Simulation summary

According to r2SCAN+rVV10, La2NaCsO4 in Pm has a density of 5.17 g/cm³, an energy above competing phases of 91 meV/atom and a cohesive energy of 5.53 eV/atom.
At the r2SCAN+U level, high-pressure CoLiPO4 shows a mean voltage of taking out all its Li of 4.32 V.
At the DD-r2SCANH with spin-orbit coupling level, Sn5O6 in P2_1/c shows a calculated band gap of 2.58 eV.
According to r2SCAN+U, VTcCl4F2 in C2/m has a largest atomic moment of 2.03 μB, a magnetisation of 0.00 T and a lead of parallel spins over the best other order of -139 meV per magnetic atom.
At the DFT-r2SCAN level, CuB3Se5 in P1 shows a magnetic moment of 0.00 μB per atom.
According to r2SCAN+U, Cr2LuO7 in P1 has a density of 3.34 g/cm³ and a states at Fermi level of 0.07 per eV per atom.
At the DFT-PBE level, CuCsCl2 in P-6m2 shows a calculated least direct gap of 3.00 eV.
At the mBJ level, cubic Ag3PO4 shows a calculated excess of the least direct gap over the band gap in mBJ of 0.12 eV.